AlBP<sub>2</sub> in R3m, No. 160, at a pressure of 4 GPa
functional: HSE06
calculated electronic band gap: 1.19 eV

wurtzite beryllium sulfide, at a pressure of 8 GPa
functional: PBEsol
mean atomic volume: 13.2 A^3/atom

MnFe<sub>2</sub>Pt in I4/mmm, No. 139
functional: OFR2
remark: not the ground state
electronic DOS in a window of about ±0.2 eV centered on the Fermi energy: 0.740 states/eV per atom
⟨v<sub>F</sub>⟩: 3.893 10⁵ m/s
spin polarisation near the Fermi level: -21.93 %
maximum local spin moment: 3.298 Bohr magnetons

Ca4Ag3AuAs4 in Imm2
functional: PBEsol
mean atomic volume: 21.7 A^3/atom

MgAgAl in Cmcm, No. 63, with the lattice vectors of MgCuAl
functional: PBEsol
remark: doubtful: a control may not isolate what it is meant to, or may not be quite as described
room-temperature resistivity: 11.2 μΩ cm

tin disulfide (SnS<sub>2</sub>) in Fd-3m, No. 227
functional: HSE06
a-axis lattice constant: 10.42 Å
crystal density: 4.288 g/cc
average nearest-neighbour interatomic distance: 2.567 Å
shortest Sn nearest-neighbour distance: 2.567 Å
largest Sn–ligand distance in the first coordination shell: 2.567 Å
measured: SnS2 (P-3m1): density = 4.5 g/cm³ (288 to 298 K)

Pd<sub>2</sub>CuAs in Fm-3m, No. 225
functional: PET-OMat-S (machine-learned potential)
mean atomic volume: 14.8 A^3/atom

Be2HgZnSe4 in Cm, +5.4% shear strain between [100] and [010]
functional: HISS
calculated lowest direct band-gap energy E<sub>dir</sub>: 2.439 eV

Ta<sub>2</sub>Nb<sub>2</sub>CN in Imm2, No. 44
functional: PET-OMat-S (machine-learned potential)
remark: without LO-TO splitting
highest optical phonon frequency at Γ: 666 1/cm

Ti<sub>2</sub>Sn<sub>3</sub>S<sub>7</sub>Se<sub>3</sub> in P3m1, No. 156, +0.75% strain applied along the [11-20] axis
functional: r2SCAN+D3(BJ)
remark: doubtful; without LO-TO splitting
highest optical phonon frequency at Γ: 370 1/cm

Cu<sub>2</sub>CdGeSe<sub>3</sub>Te in Cm, No. 8, [010] axis strained by +1%, remaining dimensions unchanged
functional: MACE-MPA-0 (machine-learned potential)
remark: without LO-TO splitting
highest optical phonon frequency at Γ: 221 1/cm

Ti<sub>2</sub>NiAl<sub>8</sub> in P4/mmm, No. 123
functional: EAM (force field)
remark: without LO-TO splitting
highest optical phonon frequency at Γ: 293 1/cm

In<sub>2</sub>ICl in C2/m, No. 12
functional: r²SCAN
remark: doubtful: it relaxed to a cell whose proportions differ from the given one's by over 8%
isotropic shear modulus μ (Hill approximation): 6.13 GPa
E<sub>Hill</sub>: 15.55 GPa
maximum zone-centre phonon frequency ω<sub>max</sub> of the modelled cell: 233.8 1/cm
Voigt-Reuss-Hill Poisson ratio ν<sub>VRH</sub>: 0.268
aggregate compressional wave velocity V<sub>P</sub>: 2.172 km/s
transverse acoustic velocity v<sub>T</sub> in polycrystalline form: 1.223 km/s

MgCd<sub>2</sub>S<sub>2</sub>Te in P3m1, No. 156, biaxially strained by +1.5% in the (0001) plane
functional: HSE06
frequency of the lowest Γ-point optical mode (negative values denote imaginary frequencies): 36.07 1/cm

Hf<sub>4</sub>Pd in I4/mmm, No. 139, with the lattice vectors of Ti<sub>4</sub>Pd
functional: PBEsol
frequency of the lowest Γ-point optical mode (negative values denote imaginary frequencies): 93.65 1/cm

Mg<sub>2</sub>PtSn in P6<sub>3</sub>/mmc, No. 194
functional: r2SCAN+D3(BJ)-ATM
enthalpy of formation: -0.61 eV atom⁻¹

potassium fluoroselenite (KSeO<sub>2</sub>F) in P2<sub>1</sub>/m, No. 11, [100] axis strained by +1.6%, remaining dimensions unchanged
functional: MACE-MPA-0 (machine-learned potential)
E<sub>strain</sub>: 0.673 meV/atom
uniaxial normal stress (compression negative): 0.629 GPa

alpha-BaZrP<sub>2</sub>O<sub>8</sub>
functional: r2SCAN+D3(BJ)
calculated lowest direct band-gap energy E<sub>dir</sub>: 5.025 eV

elpasolite Cs<sub>2</sub>NaLuBr<sub>6</sub> in Fm-3m, No. 225
functional: LAK
calculated lowest direct band-gap energy E<sub>dir</sub>: 5.151 eV

Fr<sub>2</sub>AgAuS<sub>2</sub> in C2/m, No. 12
functional: r²SCAN
crystal density: 6.328 g/cc
average nearest-neighbour interatomic distance: 2.773 Å
average distance from Ag to its 2 nearest neighbors: 2.366 Å
average distance from Au to its 2 nearest neighbors: 2.326 Å

In<sub>3</sub>Ga<sub>2</sub>P<sub>4</sub>As in Imm2, No. 44, (001) plane strained biaxially by -1.5%, remaining dimensions unchanged
functional: r²SCAN
calculated electronic band gap: 1.12 eV

AgAuSn in R-3m
functional: WC
remark: doubtful: it includes the strain energy of another functional's geometry
total-energy difference E − E_F-43m: 12.27 meV/atom

Tl<sub>3</sub>Ga<sub>3</sub>S<sub>3</sub>Te<sub>2</sub>Se in P31m, No. 157
functional: r2SCAN+D3(BJ)
mean atomic volume: 27.8 A^3/atom

TiNbO4 in I-4m2
functional: AM05
mean atomic volume: 12.4 A^3/atom